First-principles data

Calculations on monoclinic Cu₂ZnIn₂S₅ in Cm with r2SCAN meta-GGA yield an effective electron mass at 8° to the c direction of 0.12 mₑ, an effective mass of electrons along the crystallographic b axis of 0.13 mₑ and a m_e* (8° from a*) of 0.14 mₑ.
With r²SCAN+rVV10, we obtain for monoclinic NaSrAuSe₂ in P2/c a m_e* along [101] of 0.31 mₑ, an effective mass of electrons along the crystallographic b axis of 0.72 mₑ and an electron effective mass along a direction 7° from [101̄] of 1.2 mₑ.
With r²SCAN+U, we obtain for monoclinic Li₃CoFeO₅ in C2/m an effective electron mass at 3° to the c direction of 2.1 mₑ, a m_e* (3° from a*) of 9.1 mₑ and an effective mass of electrons along the crystallographic b axis of 11 mₑ.
With r2SCAN meta-GGA, we obtain for monoclinic K₄OsO₅ in C2 an effective mass of electrons along the crystallographic b axis of 5.9 mₑ.
With r²SCAN+rVV10, we obtain for orthorhombic C₃H₇NO₇Zn in P2₁2₁2₁ an electron effective mass along c of 3.0 mₑ, an effective mass of electrons along the crystallographic b axis of 5.9 mₑ and an effective mass of electrons along the crystallographic a axis of 12 mₑ.
Calculations on orthorhombic AuSeBr in Pnma with r²SCAN+rVV10 yield an electron effective mass along c of 0.33 mₑ, an effective mass of electrons along the crystallographic b axis of 0.68 mₑ and an effective mass of electrons along the crystallographic a axis of 1.6 mₑ.
With r²SCAN+rVV10, we obtain for HgTl2Te in R-3m a m_n* parallel to the (001) plane of 0.11 mₑ and an electron effective mass along c of 0.25 mₑ.
Calculations on triclinic LiAu(IO₃)₄ in P1̄ with r²SCAN+rVV10 yield an effective electron mass at 8° to the c direction of 2.4 mₑ, an effective electron mass at 5° to the b* axis of 6.2 mₑ and an electron effective mass at 7° from the a axis of 11 mₑ.
Calculations on monoclinic KN₃O₄ in P2₁/c with r2SCAN meta-GGA yield an electron effective mass at 11° from the a axis of 7.2 mₑ and an effective mass of electrons at an angle of 11° to the normal of the ab plane of 22 mₑ.
With r²SCAN+rVV10, we obtain for triclinic C₉H₁₀NO₉Tb in P1̄ an electron effective mass along a direction 14° from [101] of 12 mₑ, an effective electron mass at 5° to the b* axis of 27 mₑ and an electron effective mass at 16° from the a axis of 49 mₑ.
With r²SCAN+rVV10, we obtain for tetragonal KSb₄F₁₃ in I4/m a m_n* parallel to the (001) plane of 2.6 mₑ and an electron effective mass along c of 1.0 mₑ.
Calculations on tetragonal Mn₂CrF₆ in P4₂/mnm with r²SCAN+U yield a m_n* parallel to the (001) plane of 1.7 mₑ and an electron effective mass along c of 1.8 mₑ.
With r2SCAN meta-GGA, we obtain for AgSbSiO5 in Pnna an electron effective mass along c of 0.37 mₑ, an effective mass of electrons along the crystallographic a axis of 0.39 mₑ and an effective mass of electrons along the crystallographic b axis of 0.43 mₑ.
Calculations on orthorhombic Bi₂CuInSe₅ in Cmc2₁ with r²SCAN+rVV10 yield an effective mass of electrons along the crystallographic a axis of 0.13 mₑ, an effective mass of electrons along the crystallographic b axis of 0.24 mₑ and an electron effective mass along c of 0.31 mₑ.
Calculations on monoclinic MgCrP₄O₁₂ in C2/c with r²SCAN+U yield an electron effective mass along c of 1.3 mₑ, an effective mass of electrons along the crystallographic b axis of 1.8 mₑ and an electron effective mass m* parallel to the reciprocal axis a* of 45 mₑ.
With r²SCAN+rVV10, we obtain for orthorhombic Rb₃Cd₂Br₃Cl₄ in Immm an effective mass of electrons along the crystallographic b axis of 0.29 mₑ, an effective mass of electrons along the crystallographic a axis of 0.35 mₑ and an electron effective mass along c of 2.4 mₑ.
Calculations on monoclinic NaTl₅Br₆ in C2/m with r²SCAN+rVV10 yield an effective mass of electrons along the crystallographic b axis of 0.37 mₑ, a m_e* (17° from a*) of 0.38 mₑ and an effective electron mass at 17° to the c direction of 0.41 mₑ.
Calculations on monoclinic TiNb₃O₂Cl₇ in C2/c with r²SCAN+U yield an electron effective mass along a direction 11° from [101] of 3.8 mₑ, an effective mass of electrons along the crystallographic b axis of 8.2 mₑ and an electron effective mass along a direction 11° from [101̄] of 19 mₑ.
With r2SCAN meta-GGA, we obtain for Ba2Sr(BO3)2 in C2/m an effective mass of electrons at an angle of 23° to the normal of the ab plane of 0.46 mₑ, an electron effective mass along a direction 2° from [101̄] of 0.82 mₑ and an effective mass of electrons along the crystallographic b axis of 0.94 mₑ.
With r²SCAN+rVV10, we obtain for monoclinic ordered Sr₃SbAs₀.₅P₀.₅ in P2₁/c an effective mass of electrons along the crystallographic b axis of 0.22 mₑ, an electron effective mass at 2° from the a axis of 0.23 mₑ and an effective mass of electrons at an angle of 2° to the normal of the ab plane of 0.31 mₑ.
With r²SCAN+U, we obtain for tetragonal InMoOF₂ in P4/mmm a m_n* parallel to the (001) plane of 0.63 mₑ and an electron effective mass along c of 0.21 mₑ.
Calculations on MgCd2NpO6 in P21/c with r2SCAN meta-GGA yield an effective electron mass at 4° to the c direction of 7.4 mₑ, a m_e* (4° from a*) of 10 mₑ and an effective mass of electrons along the crystallographic b axis of 18 mₑ.
Calculations on triclinic C₂₆H₂₄CdF₂N₈O₁₀ in P1̄ with r²SCAN+rVV10 yield an electron effective mass along a direction 18° from [11̄1] of 20 mₑ and an electron effective mass along a direction 18° from [111] of 47 mₑ.
Calculations on YbSnI4 in P2/m with r²SCAN+rVV10 yield an effective mass of electrons along the crystallographic b axis of 0.31 mₑ, an electron effective mass along c of 0.63 mₑ and an electron effective mass m* parallel to the reciprocal axis a* of 7.3 mₑ.
Calculations on orthorhombic SnO in Pmn2₁ with r²SCAN+rVV10 yield an effective mass of electrons along the crystallographic a axis of 0.19 mₑ, an effective mass of electrons along the crystallographic b axis of 0.51 mₑ and an electron effective mass along c of 0.84 mₑ.
With r2SCAN meta-GGA, we obtain for Os2Ge3 in Pbcn an electron effective mass along c of 0.21 mₑ, an effective mass of electrons along the crystallographic b axis of 0.82 mₑ and an effective mass of electrons along the crystallographic a axis of 2.9 mₑ.
With r²SCAN+U, we obtain for orthorhombic Li₅NiF₈ in Cmmm an electron effective mass along c of 2.8 mₑ and an effective mass of electrons along the crystallographic a axis of 3.6 mₑ.
Calculations on CaB3O4(OH)3 in P21/c with r2SCAN meta-GGA yield an electron effective mass along a direction 9° from [101] of 0.53 mₑ, an effective mass of electrons along the crystallographic b axis of 0.61 mₑ and an electron effective mass along a direction 17° from [101̄] of 0.77 mₑ.
Calculations on monoclinic TlHgInCl₂ in P2₁/m with r²SCAN+rVV10 yield an effective mass of electrons along the crystallographic b axis of 0.44 mₑ, a m_e* (13° from a*) of 0.46 mₑ and an effective electron mass at 13° to the c direction of 1.6 mₑ.
Calculations on triclinic C₆H₁₄N₂O₂Si in P1̄ with r²SCAN+rVV10 yield an electron effective mass along a direction 9° from [101̄] of 1.7 mₑ, an electron effective mass along a direction 12° from [11̄0] of 2.1 mₑ and an electron effective mass along a direction 16° from [111] of 4.2 mₑ.
Calculations on monoclinic Rb₂LaPrO₄ in P2/m with r2SCAN meta-GGA yield an effective electron mass at 2° to the c direction of 0.64 mₑ, a m_e* (2° from a*) of 0.72 mₑ and an effective mass of electrons along the crystallographic b axis of 0.73 mₑ.
Calculations on triclinic C₁₄H₂₀CoN₈O₈ in P1̄ with r²SCAN+rVV10 yield an effective electron mass at 17° to the b* axis of 9.1 mₑ and an electron effective mass along a direction 18° from [101] of 39 mₑ.